Calculated properties

- InAlAsSb [Pmm2], +1% biaxial strain in the (001) plane: PET-MAD-S 1.6 (machine-learned potential) volume 29.0 Å³/atom
- NiAs-type SbTi: LDA density of states within about 0.2 eV of the Fermi level 0.904 states/eV per atom, mean Fermi velocity 2.497 10⁵ m/s
- rock-salt TiN [Fm-3m], +2% biaxial strain in the (001) plane, other dimensions held: PET-MAD-S 1.6 (machine-learned potential) lowest optical phonon at the zone centre (negative if imaginary) 479.7 cm⁻¹
- HfO6Pb2Sn [P4/mmm, #123]: PBE calculated band gap 2.53 eV
- B2NP [R3m, #160]: LDA bulk modulus 229 GPa
- ordered Ga0.625Al0.375Se0.75S0.25 [P3m1, #156]: SevenNet-0+D3(BJ) (machine-learned potential) bulk modulus 28 GPa
- alpha-GaN, +2% uniaxial strain along [0001], other dimensions held: PBEsol mean distance to the nearest neighbour 1.954 Å, shortest distance from Ga to its first shell of neighbours 1.954 Å, longest distance from Ga to its first shell of neighbours 1.976 Å
- AlNbO4 [P2_1, #4], on the lattice of ScNbO4: PBE (remark: doubtful) hole mass (harmonic mean over directions) 2.130 m_e
- Rb2Te [P6_3/mmc, #194], at 6 GPa: PBE mean electron mass 0.28 m_e
- CrNiO3 [R3, #146], on the lattice of FeCrO3: PBE mean distance to the nearest neighbour 1.966 Å, mean distance from the Ni site to its 6 nearest neighbours 2.060 Å
- B2 NiMn [Pm-3m]: rSCAN density of states within about 0.2 eV of the Fermi level 0.533 states/eV per atom, spin polarisation near the Fermi level -40.60 %, largest spin moment on one atom 3.833 μB
- PdNiGe2 [P21/c], +3% biaxial strain in the (001) plane: PBE volume 15.6 Å³/atom